First-principles data

We ran RPBE//rev-vdW-DF2 on O2 adsorbed on Ru(0001) precovered with 1.3 chd per nm² (1.59 nm² cell, chd: 1,3-cyclohexadiene) (remark: the same calculation in rev-vdW-DF2 missed its lab check on clean surfaces; an adsorbed state may be short-lived; the search may have missed a lower arrangement of the layer) and found that its adsorption energy, with more negative values meaning stronger binding is -1.50 eV.
When pyridine adsorbed on Si0.5Ge0.5(100), with OH on each dimer's Si and H on its Ge, on alternate sides of the row (coverage 0.82 per nm², intact) is calculated with HSE06-D3//r2SCAN+rVV10 (remark: not checked against measurements; one random arrangement of the alloy), the Ead (negative values indicate attraction to the surface) is -0.85 eV.
We ran r2SCAN+rVV10//rev-vdW-DF2 on Ir(MeCp)(chd) adsorbed on Ir(111) precovered with 5.6 NH per nm² (1.61 nm² cell, chd: 1,3-cyclohexadiene) (remark: the same calculation in rev-vdW-DF2 missed its lab check on clean surfaces; the layer has a lower arrangement that the search missed; the search may have missed a lower arrangement of the layer) and found that its adsorption energy, with more negative values meaning stronger binding is -1.21 eV.
We ran rev-vdW-DF2//r2SCAN+rVV10 on imidazole adsorbed on hydroxylated monoclinic HfO2(-111), with 2.3 terminal OH and 2.3 bridging OH per nm² (coverage 0.76 per nm², intact) (remark: not checked against measurements) and found that its Ead (negative values indicate attraction to the surface) is -1.46 eV.
When CH3I/Mo(111) is calculated with rev-vdW-DF2 (remark: this method missed its lab check), the adsorption energy, with more negative values meaning stronger binding is -1.15 eV and the formation energy referenced to gas-phase CH4, HI and H2 is -0.49 eV.
When AlMe2Cl adsorbed on bare monoclinic ZrO2(001) (adsorbed as the whole molecule, 0.93 per square nanometre) is calculated with HSE06-D3//r2SCAN+rVV10 (remark: not checked against measurements; counts from the monomer, though the vapour can be largely dimers; the surface is metastable, as it has a lower form; at best metastable, as a reacted form is lower in r2SCAN+rVV10; a bond of the surface opens), the Ead (negative values indicate attraction to the surface) is -3.52 eV.
We ran RPA+rSE@PBEsol//r2SCAN+rVV10 on EtOH adsorbed on bare α-quartz SiO2(0001), closed by siloxane bridges (adsorbed as the whole molecule, 0.70 per square nanometre) (remark: not checked against measurements) and found that its Ead (negative values indicate attraction to the surface) is -0.27 eV.
We ran r2SCAN+rVV10//rev-vdW-DF2 on WBr3 adsorbed on the Si-terminated (112) surface of tetragonal WSi2 (remark: the same calculation in rev-vdW-DF2 missed its lab check) and found that its adsorption energy, with more negative values meaning stronger binding is -5.68 eV and its formation energy with W(s), HBr(g) and H2(g) as reference states is -4.12 eV.